First-principles data

RuNbSb half-Heusler (temperature: 300) was studied in Boltzmann equation in r²SCAN, where its mean lattice thermal conductivity in r2SCAN at 300 K equals 23.4 W/(m K). Within a calculation of effective masses (r²SCAN on HSE06's structure, without spin-orbit coupling), wulfenite (MoPbO₄) in I4₁/a is found to have a hole mass in the lightest direction of 1.307 mₑ, a hole mass in the heaviest direction of 3.798 mₑ and a holes' distance to the next band at their edge of 0.60 eV. Within r²SCAN+rVV10, InGaS in P-3m1 is found to have a share of sunlight that a flat surface absorbs of 40 %, a plasmonic quality −ε1/ε2 at 633 nm of 0.53, a reflectance at 633 nm of 62 %, a transmittance of daylight through a film 10 nm thick of 51 %, a contrast of the reflectance between polarisations at 633 nm of 24 points and a ratio of the second-greatest to the greatest of the three principal plasma energies of 1. Cd₂MgTeO₆ in P2₁/c was studied in r²SCAN+rVV10, where its volume equals 11.4 Å³ per atom. Tl2Pb5F12 in I4/mmm was studied in r²SCAN+rVV10, where its static dielectric constant equals 22.2. Within r²SCAN, for the best-conducting or the mean polarisation, Cu₂Y in P6/mmm is found to have an energy of the lowest plasmon for the best-conducting or the mean polarisation of 5.48 eV. Within r2SCAN meta-GGA, cerussite (PbCO₃) is found to have a net magnetic moment of 0.00 μB per atom. Within HSE06 hybrid DFT, PtSe in P4/mbm is found to have a calculated band gap of 0.49 eV. Within DFT (PBEsol), Bi₂AgZr₆ in P6̄2m is found to have a resistivity at 300 K of a square wire 8 nm wide of 34.4 μΩ cm. Within G₀W₀@r²SCAN, Zn₃Ge₂Te₅ in P3m1 (start: r²SCAN) is found to have a least direct gap by G0W0 from r2SCAN of 1.63 eV and an excess of the least direct gap over the band gap by G0W0 from r2SCAN of 0.02 eV. Cu₅K₂P₃ in R3m was studied in r²SCAN+rVV10, where its density equals 4.49 g/cm³, its energy above competing phases equals 28 meV/atom, its cohesive energy equals 3.59 eV/atom and its states at Fermi level equals 0.35 per eV per atom. KYC₂O₆ in P312 was studied in r2SCAN meta-GGA, where its formation energy equals -2.29 eV per atom. BaSnB₂O₆ in R3̄ was studied in DFT (PBEsol), where its formation energy equals -2.46 eV per atom. MgSeS in Pmn2₁ was studied in r²SCAN+rVV10, where its net magnetic moment equals 0.00 μB per atom. BaIBr in R3m was studied in r²SCAN+rVV10, where its net magnetic moment equals 0.00 μB per atom. VLi₃O₄ in I4̄2m (temperature: 300) was studied in Boltzmann equation in PET-OMat, on a structure that the potential relaxed and DFT didn't, where its mean lattice thermal conductivity at 300 K by the Boltzmann equation in a learned potential equals 12.49 W/(m K), its lattice thermal conductivity in its best direction at 300 K by the Boltzmann equation in a learned potential equals 12.70 W/(m K), its lattice thermal conductivity in its worst direction at 300 K by the Boltzmann equation in a learned potential equals 12.05 W/(m K), its ratio of the best direction's lattice thermal conductivity to the worst's at 300 K by the Boltzmann equation in a learned potential equals 1.05, its mean lattice thermal conductivity with one isotope of each element at 300 K by the Boltzmann equation in a learned potential equals 12.61 W/(m K) and its mean width of the phonons, as a share of their frequency, at 300 K by the Boltzmann equation in a learned potential equals 1.5 %. ZnAu(CN)3 in Aem2 was studied in r2SCAN meta-GGA, where its net magnetic moment equals 0.00 μB per atom. Within r2SCAN meta-GGA, CoNaAs in P4/nmm is found to have a density of 4.98 g/cm³, a cohesive energy of 3.22 eV/atom and a states at Fermi level of 0.644 per eV per atom. Zn₃CsPI₄ in P3m1 was studied in r²SCAN+rVV10, where its formation energy equals -0.81 eV per atom. Na2AuBi in Cmcm was studied in r²SCAN with spin-orbit coupling, where its inversion energy by r2SCAN (negative if inverted) equals 0.33 eV. AlBeTi₂B in Immm was studied in r2SCAN meta-GGA, where its volume equals 12.2 Å³ per atom. Within r2SCAN meta-GGA, Ca₂As in R3̄m is found to have a volume of 36.9 Å³ per atom. Within HSE06 hybrid DFT, MnSbTe₂I in P3m1 is found to have a calculated least direct gap of 1.39 eV. huntite-type YSc₃B₄O₁₂ (gap: G0W0) was studied in the Bethe-Salpeter equation (on r²SCAN's bands), where its binding energy of the lowest singlet exciton by the Bethe-Salpeter equation equals 1.352 eV, its height of the first bright exciton above the lowest singlet equals 90 meV, its separation of the lowest singlet from the first that isn't dark equals 0.000 meV, its total oscillator strength of the first bright exciton equals 0.37 per nm³, its best-polarised oscillator strength of the first bright exciton equals 0.6 per nm³ and its height of the lowest singlet exciton above the lowest triplet equals 58.3 meV.